First-principles data

compound & symmetry & system & functional & remark & result \\
\hline
WSeTe & - & V$_{W}$[0] in a sheet, vs. pure elements, 36 atoms/cell & MACE-MPA-0 (machine-learned potential) & - & formation energy E$_{f}$ 1.33 eV \\
Al$_{5}$CoMoTi & No. 123 & - & DFT (PBE) & - & a-axis length 3.744 Å; c lattice constant 8.393 Å \\
chromium sulfide bromide & No. 59 & 2D form, N = 2 layers & rev-vdW-DF2 & - & electron affinity (EA) 5.54 eV \\
(010)-oriented ordered Mg$_{0.25}$Zn$_{0.75}$O surface & No. 8 & 6.5 Å thick film & DFT (LDA) & doubtful: it includes the strain energy of another functional's geometry & surface energy γ 1.48 J/m2 \\